Task: estimate the HISS result for Pt on Si's site in alpha-quartz SiO2 (space group P3221) (net spin 1 μB at charge -1 and 0 μB at charge -2, in a metastable form at charge -2) (remark: such barriers missed their lab check, and real ones can be far lower).
Answer: classical electron-capture energy barrier from the crossing of the configuration-coordinate curves, initial charge -1 0.62 eV and ΔE_b for e⁻ capture (Marcus), initial charge state -1 0.64 eV

Q: What does r²SCAN+rVV10 give for wurtzite GaN with Ca on 25% of the cation sites and Si on 25% of the cation sites (stress-free, one quasi-random Ga24Ca12Si12N48 cell, single domain)?
A: The piezoelectric tensor component e33 at fixed internal coordinates is -0.65 C m⁻², the internal-relaxation part of the piezoelectric stress coefficient e33 is 1.91 C m⁻² and the clamped-ion C33 is 392 GPa.

Q: What does rev-vdW-DF2 give for MoCl4_ads → MoCl3_ads + Cl_ads on silicon-terminated tetragonal MoSi2(112) (remark: the barrier may be too low, as DFT didn't follow the whole path; it probably has a faster way to split)?
A: The transition-state Mo–Cl bond length for the bond being broken is 3.06 Å, the ν_imag of the transition state (magnitude, slab frozen) is 66 1/cm, the net Bader charge on the adsorbate in the activated complex is -1.44 e and the ZPE correction to the forward barrier is -0.01 eV.

Q: What does transition-state theory with Eckart tunneling on PBE0-D3(BJ)//ωB97X-D3(BJ) give for O + SiH4 → OH + SiH3 (abstraction, gas phase) (remark: a structure keeps a stray imaginary mode)?
A: The log10 rate constant (cm3 molecule-1 s-1, 100 °C, high-P limit) is -9.5, the log10 rate constant (cm3 molecule-1 s-1, 200 °C, high-P limit) is -9.6, the log10 rate constant (cm3 molecule-1 s-1, 300 °C, high-P limit) is -9.7 and the log10 rate constant (cm3 molecule-1 s-1, 400 °C, high-P limit) is -9.7.

Task: estimate the ωB97M-V//ωB97X-D3(BJ) result for the gas-phase dissociation SiH2(thf)⁺ → SiH(thf)⁺ + H (thf: tetrahydrofuran) (remark: not checked against measurements).
Answer: dissociation energy at 0 K 2.21 eV

Q: What does PBEsol (partly with r²SCAN force constants) + T-matrix and Boltzmann transport give for a substitutional As impurity at the Zn site in wurtzite ZnO (space group P6_3mc, No. 186) (q = +3, defect density 1×10²⁰ cm⁻³, without phonon-carrier scattering) (remark: the same calculation in r2SCAN missed its lab check on dopants that give free carriers; the defect's scattering is probably a little low; the longest shear waves are probably too slow)?
A: The mean defect-induced phonon scattering rate at 0.5 THz is 0.051 ns⁻¹ and the mean defect-induced phonon scattering rate at 1 THz is 0.77 ns⁻¹.

Q: What does r²SCAN+rVV10 give for pyrrole adsorbed on bare C54-TiSi2(001) (molecularly adsorbed at 0.64 per nm²) (remark: the thin slab distorts; the surface is metastable, as it has a lower form)?
A: The energy cost of deforming the surface to its adsorbed geometry is 0.34 eV, the adsorbate deformation energy is 3.38 eV, the interaction energy of the deformed adsorbate and surface is -5.05 eV and the dispersion component of the adsorption energy from the nonlocal correlation functional is -0.41 eV.

Q: What does r²SCAN+rVV10//rev-vdW-DF2 give for MeCp adsorbed on Ir(211) (remark: the same calculation in rev-vdW-DF2 missed its lab check)?
A: The ΔE_f [CH4(g)/H2(g) reference] is 3.98 eV.